Simulation summary

1. PtNiBa2O6 (P-3m1, trigonal): r2SCAN+U shifted to the HSE06 gap calculated onset above band gap 0.04 eV, onset of direct absorption at 10 per μm 2.61 eV, direct absorption at 589 nm 0.00 per μm, efficiency of an ideal solar cell 0.5 μm thick by direct absorption 11.6 %
2. AgBiSBr2 (Cmcm): r2SCAN shifted to the HSE06 gap+SOC calculated onset above band gap 0.27 eV, onset of direct absorption at 10 per μm 2.09 eV, direct absorption at 589 nm 10 per μm, efficiency of an ideal solar cell 0.5 μm thick by direct absorption 25.3 %
3. C12H7ClFN3 (P-1): r2SCAN+rVV10 shifted to the HSE06 gap calculated onset above band gap 0.08 eV, onset of direct absorption at 10 per μm 3.39 eV, direct absorption at 589 nm 0.00 per μm, efficiency of an ideal solar cell 0.5 μm thick by direct absorption 2.1 %
4. SnCuAsS4 (Imma, orthorhombic): r2SCAN shifted to the HSE06 gap calculated onset above band gap 0.85 eV, onset of direct absorption at 10 per μm 2.14 eV, direct absorption at 589 nm 9.5 per μm, efficiency of an ideal solar cell 0.5 μm thick by direct absorption 9.8 %
5. HgP (R-3m, rhombohedral): r2SCAN+rVV10 shifted to the HSE06 gap calculated onset above band gap 0.72 eV, onset of direct absorption at 10 per μm 0.96 eV, direct absorption at 589 nm 63 per μm, efficiency of an ideal solar cell 0.5 μm thick by direct absorption 0.4 %
6. PuLiSe2 (R-3m, rhombohedral): r2SCAN shifted to the HSE06 gap calculated onset above band gap 0.97 eV, onset of direct absorption at 10 per μm 2.47 eV, direct absorption at 589 nm 0.00 per μm, efficiency of an ideal solar cell 0.5 μm thick by direct absorption 8.6 %
7. Ruddlesden-Popper Zr2Ba3S7 (P4_2/mnm, tetragonal): r2SCAN+rVV10 shifted to the HSE06 gap calculated onset above band gap 0.22 eV, onset of direct absorption at 10 per μm 2.62 eV, direct absorption at 589 nm 1.7 per μm, efficiency of an ideal solar cell 0.5 μm thick by direct absorption 22.1 %
8. MoRbBr6 (C2/c, monoclinic): r2SCAN+U+rVV10 shifted to the HSE06 gap calculated onset above band gap 0.03 eV, onset of direct absorption at 10 per μm 1.20 eV, direct absorption at 589 nm 21 per μm, efficiency of an ideal solar cell 0.5 μm thick by direct absorption 31.3 %